Computed values

At the DFT-r2SCAN level, Al2 Hf6 N1 P1 (space group C2/m) shows a ρ_calc of 10.70 g/cm3, a mean distance to the closest neighbouring atom of 2.426 angstrom, an a of 11.52 angstrom, a b-axis length of 3.438 angstrom, a cell length c of 9.169 angstrom and a conventional-cell β of 91.51 °. At the DFT-PBEsol level, Co1 Mo1 Nb1 (space group Cm) (Cm configuration) shows a ρ_calc of 9.539 g/cm3, a mean distance to the closest neighbouring atom of 2.542 angstrom, an a of 7.901 angstrom, a b-axis length of 7.552 angstrom, a cell length c of 6.124 angstrom and a conventional-cell β of 109.2 °. According to DFT-r2SCAN, Cs3 Ge1 Sb3 (space group Cm) has a ρ_calc of 4.628 g/cm3, a mean distance to the closest neighbouring atom of 3.219 angstrom, an a of 18.68 angstrom, a b-axis length of 4.306 angstrom, a cell length c of 7.531 angstrom and a conventional-cell β of 97.78 °. At the DFT-PBEsol level, Hg2 Mg1 Se4 Zn1 (space group Aem2) shows a ρ_calc of 6.328 g/cm3, a mean distance to the closest neighbouring atom of 2.530 angstrom, an a of 8.414 angstrom, a b-axis length of 8.381 angstrom and a cell length c of 12.01 angstrom. At the DFT-PBEsol level, MgHgSe2 (space group P-6m2) shows a ρ_calc of 6.017 g/cm3, a mean distance to the closest neighbouring atom of 2.634 angstrom, an a of 4.562 angstrom, a cell length c of 5.861 angstrom and an average distance from the Hg site to its 5 nearest neighbors of 2.753 angstrom. According to DFT-r2SCAN, Ag1 Al3 In1 Ru2 (space group Amm2) has a ρ_calc of 7.758 g/cm3, a mean distance to the closest neighbouring atom of 2.625 angstrom, an a of 4.635 angstrom, a b-axis length of 4.631 angstrom, a cell length c of 20.18 angstrom and an average distance from the Ru site to its 12 nearest neighbors of 2.831 angstrom. At the DFT-r2SCAN level, Cd8 Mg1 (space group I4/mmm) shows a ρ_calc of 7.932 g/cm3, a mean distance to the closest neighbouring atom of 3.113 angstrom, an a of 9.379 angstrom, a cell length c of 4.396 angstrom and an average distance from the Cd site to its 12 nearest neighbors of 3.121 angstrom. According to DFT-PBEsol, Co4 Pd1 Ru3 (space group P-6m2) (remark: not the ground state) has a ρ_calc of 11.05 g/cm3, a mean distance to the closest neighbouring atom of 2.537 angstrom, an a of 5.232 angstrom, a cell length c of 4.091 angstrom and an average distance from the Ru site to its 12 nearest neighbors of 2.576 angstrom. According to DFT-r2SCAN, Ag1 Mo1 (space group Pmma) has a ρ_calc of 10.41 g/cm3, a mean distance to the closest neighbouring atom of 2.678 angstrom, an a of 4.605 angstrom, a b-axis length of 2.688 angstrom, a cell length c of 5.253 angstrom and an average distance from the Ag site to its 12 nearest neighbors of 2.863 angstrom. At the DFT-r2SCAN level, Hf2ReCo3 (space group P63/mmc) shows a ρ_calc of 14.13 g/cm3, a mean distance to the closest neighbouring atom of 2.576 angstrom, an a of 4.939 angstrom, a cell length c of 8.008 angstrom and an average distance from the Re site to its 6 nearest neighbors of 2.478 angstrom. According to DFT-r2SCAN, C2 Ga1 Mo4 Ni1 (space group P-6m2) has a ρ_calc of 8.622 g/cm3, a mean distance to the closest neighbouring atom of 2.253 angstrom, an a of 3.068 angstrom, a cell length c of 12.66 angstrom and an average distance from the Mo site to its 3 nearest neighbors of 2.107 angstrom. At the DFT-PBEsol level, CsRbSnI6 (space group P42/mmc) shows a ρ_calc of 4.795 g/cm3, a mean distance to the closest neighbouring atom of 3.135 angstrom, an a of 8.170 angstrom and a cell length c of 11.40 angstrom. At the DFT-r2SCAN level, Ba2 O1 Sc2 Sn2 (space group I4/mmm) shows a ρ_calc of 5.281 g/cm3, a mean distance to the closest neighbouring atom of 2.742 angstrom, an a of 4.633 angstrom, a cell length c of 18.11 angstrom and an average distance from the Sc site to its 2 nearest neighbors of 2.317 angstrom. According to DFT-r2SCAN, C1 Si3 (space group Pmmn) has a ρ_calc of 2.701 g/cm3, a mean distance to the closest neighbouring atom of 1.929 angstrom, an a of 3.418 angstrom, a b-axis length of 7.000 angstrom, a cell length c of 4.948 angstrom and an average distance from the C site to its 4 nearest neighbors of 1.952 angstrom. According to DFT-r2SCAN, Cd2 Se1 Te1 (space group P-4m2) has a ρ_calc of 5.598 g/cm3, a mean distance to the closest neighbouring atom of 2.719 angstrom, an a of 4.498 angstrom, a cell length c of 6.324 angstrom and a minimum pair distance r_min around Cd sites of 2.687 angstrom. At the DFT-r2SCAN level, FeIn5 (space group I4/mcm) (remark: doubtful: two programs disagree under PBEsol) shows a ρ_calc of 7.568 g/cm3. According to DFT-PBEsol, Ag2 K1 Se2 Tl1 (space group P-3m1) has a ρ_calc of 6.645 g/cm3, a mean distance to the closest neighbouring atom of 2.834 angstrom, an a of 4.460 angstrom, a cell length c of 8.952 angstrom and an average distance from the K site to its 12 nearest neighbors of 3.498 angstrom. According to DFT-PBEsol, Cr3 Fe2 Se8 (space group R3m) has a ρ_calc of 5.853 g/cm3, a mean distance to the closest neighbouring atom of 2.370 angstrom, an a of 7.162 angstrom, a cell length c of 17.23 angstrom and an average distance from the Se site to its first coordination shell of 2.438 angstrom. According to DFT-r2SCAN, Mo1 Ni1 Ru5 Ti1 (space group Pmm2) has a ρ_calc of 10.72 g/cm3, a mean distance to the closest neighbouring atom of 2.661 angstrom, an a of 3.784 angstrom, a b-axis length of 3.797 angstrom, a cell length c of 7.631 angstrom and an average distance from the Ru site to its 12 nearest neighbors of 2.690 angstrom. At the DFT-r2SCAN level, Ga3 Mg1 Rh4 (space group Cmmm) shows a ρ_calc of 9.755 g/cm3, a mean distance to the closest neighbouring atom of 2.595 angstrom, an a of 6.040 angstrom, a b-axis length of 12.06 angstrom, a cell length c of 3.014 angstrom and an average distance from the Ga site to its 8 nearest neighbors of 2.594 angstrom. According to DFT-r2SCAN, Ag1 Cu2 Mn1 Se4 (space group Aem2) has a ρ_calc of 5.630 g/cm3, a mean distance to the closest neighbouring atom of 2.405 angstrom, an a of 8.011 angstrom, a b-axis length of 7.883 angstrom and a cell length c of 11.32 angstrom. According to DFT-r2SCAN, Ru1 Zn7 (space group Fm-3m) (-2% uniaxial deformation along [001]) has a ρ_calc of 8.460 g/cm3, a mean distance to the closest neighbouring atom of 2.674 angstrom, a shortest bond length from Ru to its first coordination sphere of 2.674 angstrom, a first-shell Ru bond distance (max.) of 2.712 angstrom and a mean lateral strain ε_lat of 0.834 %. At the DFT-PBEsol level, Co1 Zn8 (space group P-62m) shows a ρ_calc of 7.940 g/cm3, a mean distance to the closest neighbouring atom of 2.532 angstrom, an a of 7.218 angstrom, a cell length c of 2.698 angstrom and an average distance from the Zn site to its first coordination shell of 2.649 angstrom. According to DFT-HSE06, YScTl2S4 (space group P2/m) has a ρ_calc of 5.621 g/cm3, a mean distance to the closest neighbouring atom of 2.788 angstrom, an a of 6.771 angstrom, a b-axis length of 3.909 angstrom, a cell length c of 7.821 angstrom and a conventional-cell β of 106.7 °. According to DFT-r2SCAN, ScAl2GeNO (space group R-3m) has a ρ_calc of 4.010 g/cm3, a mean distance to the closest neighbouring atom of 2.131 angstrom, an a of 3.163 angstrom, a cell length c of 57.79 angstrom and an average distance from the Ge site to its 3 nearest neighbors of 2.749 angstrom. At the DFT-PBEsol level, F6 Ge1 Li1 Tl1 (space group F-43m) shows a ρ_calc of 5.170 g/cm3, a mean distance to the closest neighbouring atom of 1.977 angstrom, an a of 7.996 angstrom and an average distance from the Li site to its 6 nearest neighbors of 2.171 angstrom. At the DFT-r2SCAN level, Co3 Ge4 Ir1 Ni4 (space group P3m1) shows a ρ_calc of 10.27 g/cm3, a mean distance to the closest neighbouring atom of 2.405 angstrom, an a of 4.044 angstrom, a cell length c of 10.21 angstrom and an average distance from the Ir site to its 11 nearest neighbors of 2.608 angstrom. At the DFT-PBEsol level, Cs2CeI6 (space group Fm-3m) shows a ρ_calc of 4.788 g/cm3, a mean distance to the closest neighbouring atom of 3.247 angstrom, an a of 11.74 angstrom and an average distance from the Ce site to its 6 nearest neighbors of 2.988 angstrom. According to DFT-PBEsol, Au2 Ga4 In1 (space group C2/m) has a ρ_calc of 9.592 g/cm3, a mean distance to the closest neighbouring atom of 2.677 angstrom, an a of 9.141 angstrom, a b-axis length of 5.239 angstrom, a cell length c of 6.455 angstrom and a conventional-cell β of 118.1 °. At the DFT-r2SCAN level, NbCoPtAl (space group F-43m) shows a ρ_calc of 10.48 g/cm3, a mean distance to the closest neighbouring atom of 2.679 angstrom, an a of 6.188 angstrom and an average distance from the Nb site to its 8 nearest neighbors of 2.679 angstrom. According to DFT-r2SCAN, Cu1 In2 Sb1 Se2 (space group I-4m2) has a ρ_calc of 5.671 g/cm3, a mean distance to the closest neighbouring atom of 2.585 angstrom, an a of 4.353 angstrom, a cell length c of 17.70 angstrom and an average distance from the Sb site to its 4 nearest neighbors of 2.779 angstrom. At the r2SCAN+D3(BJ) level, Ag1 Sb2 Se4 (space group R-3m) shows a ρ_calc of 6.427 g/cm3, a mean distance to the closest neighbouring atom of 2.778 angstrom, an a of 3.972 angstrom, a cell length c of 37.85 angstrom and an average distance from the Se site to its first coordination shell of 2.818 angstrom.